Simulation summary

Compound & Case & Method & Quadrupole coupling eQVzz/h of ²⁷Al [MHz] & Net spin on the atom (in its Voronoi cell) [electrons] \\
\hline
aluminium nitride (AlN) & (Sc$_{\mathrm{Al}}$ + Mg$_{\mathrm{Al}}$) complex, charge 0, spin 1/2, about Cs symmetry, nucleus: Al with 4 N at 1.87 to 1.91 Å, 1.91 Å from the atom with the most spin, mean of 2 alike & DD-PBE0 on HSE06 geometries & 5.64 & -0.003 \\